DFT results

Compound & Space group & Case & Theory & Remark & Result \\
\hline
wolframite-type scandium niobate & - & - & derived from HSE06, and from the Bethe-Salpeter equation (on r2SCAN's bands, from G0W0's gap), with any spin-orbit correction & - & lowest bright exciton energy (incl. any SOC shift) 4.81 eV \\
tetragonal SrZnCl4 & I41/a & - & r2SCAN+rVV10 & - & D_calc 3.28 g/cc; energy above the lowest-energy combination of other phases -9 meV per atom; atomization energy per atom 3.67 eV/atom \\
monoclinic MoGeAs & C2/m & - & DFT (r2SCAN) & - & shear modulus μ 102 GPa; elastic modulus 250 GPa \\
xenotime-type dysprosium arsenate & - & - & hybrid DFT (HSE06) & - & a-axis lattice thermal conductivity at 300 K (BTE, HSE06) 9.03 W m⁻¹ K⁻¹; κ_lat along the b axis at 300 K from the phonon Boltzmann equation in HSE06 9.03 W m⁻¹ K⁻¹; c-axis lattice thermal conductivity at 300 K from the Boltzmann transport equation with HSE06 11.98 W m⁻¹ K⁻¹; mean free path above which phonons carry half of the heat at 300 K (Boltzmann transport, HSE06) 44.9 nm; Tr(κ_L)/3 of the isotope-pure crystal at 300 K from the phonon Boltzmann equation with HSE06 10.04 W m⁻¹ K⁻¹; four-phonon scattering fraction for heat-carrying phonons at 300 K (BTE, HSE06) 4.7 % \\
monoclinic Rb2NdAs5O15 & Cc & (110) face & DFT (r2SCAN) & may be polar & γ_surf 0.55 J m-2 \\
orthorhombic IrIn2 & Fddd & - & DFT (r2SCAN) & - & magnetic moment 0.00 Bohr magnetons per atom \\
PbBrCl & Pnma & - & phonons at Γ and the response to a field (r2SCAN+rVV10) & - & low-frequency dielectric constant used as input to AMSET 45.9; effective polar phonon frequency in energy units 19 meV \\
orthorhombic LaCoGe2 & Cmcm & - & DFT (r2SCAN) & - & largest local moment 1.06 Bohr magnetons; μ_0M 0.00 T; magnitude of the spin polarisation of the Fermi-level density of states 0.00 %; FM stabilisation energy against the most favourable competing order -36 meV per magnetic atom \\
rhombohedral AgSn4Se8 & R-3m & - & r2SCAN+rVV10 & - & formation energy per atom -0.41 eV/atom \\
orthorhombic Dy2ZnS4 & Pnma & (111) face & r2SCAN+rVV10 & - & γ_surf 0.86 J m-2 \\
LiSrMgSiN3 & C2/m & - & hybrid DFT (HSE06) & - & calculated electronic band gap 4.15 eV \\
rhombohedral TiCo4Al3 & R-3m & - & DFT (r2SCAN) & - & D_calc 6.39 g/cc; energy above the lowest-energy combination of other phases 20 meV per atom; atomization energy per atom 4.85 eV/atom; DOS at the Fermi level 0.31 per eV per atom \\
Cd2ZnS3 & Cmc21 & - & hybrid DFT (HSE06) & - & calculated electronic band gap 2.50 eV \\
NaSbTe2 & R-3m & (21-34) surface & r2SCAN+rVV10 & - & γ_surf 0.40 J m-2 \\
monoclinic ordered ZnSnSb1.5As0.5 & C2 & - & hybrid DFT (HSE06) & - & calculated minimum direct band gap 0.47 eV; calculated band gap in the presence of spin-orbit coupling 0.28 eV \\
hexagonal La4Pt3Te & P63/mmc & - & r2SCAN+rVV10 & - & D_calc 9.15 g/cc; energy above the lowest-energy combination of other phases 36 meV per atom; atomization energy per atom 6.08 eV/atom; DOS at the Fermi level 0.19 per eV per atom \\